- GaAl₂Sb₃ (Cc, #9), B_Ga, sublattice concentration 1/6: LDA theoretical max. energy gap near E_F 0.766 eV, theoretical highest occupied to lowest unoccupied eigenvalue gap 0.766 eV
- NbMo₅PtAg (Pmm2, #25), Mo_Nb (q = 0), periodic cell with 32 atoms: PBEsol density of states N(E) averaged over approximately E_F ± 0.4 eV 0.966 states/eV per atom